Computed values

| Formula | Symmetry | Functional | Elastic constant C33 [GPa] | Elastic constant C44 [GPa] | Elastic constant C66 [GPa] | experimental value |
|---|---|---|---|---|---|---|
| MgCu2 | Fd-3m | GGA-PBE | 132 | 45.9 | 45.9 | C44 = 42.3 GPa |